DFT results

Compound  Symmetry  Case  Functional  Effective mass of electrons [m_e]
trigonal InGa3Al2As6  No. 156  +1% biaxial strain in the (11-20) plane  r2SCAN+rVV10  0.07
rhombohedral ZrGe2N4  No. 160  -1.5% uniaxial strain along [0001]  WC  0.16